We ran DFT-r2SCAN on EuIrSi$_{3}$ (I4mm) and found that its ρ is 8.08 g/cm³, its ΔE vs. competing phases is -49 meV per atom, its cohesive energy is 5.43 eV per atom and its total density of states (TDOS) at E$_{F}$ is 0.50 per eV per atom.
When SrGd$_{2}$Fe$_{2}$O$_{7}$ (Cmc2$_{1}$) is calculated with r2SCAN+U, the ρ is 6.93 g/cm³ and the ΔE vs. competing phases is 5 meV per atom.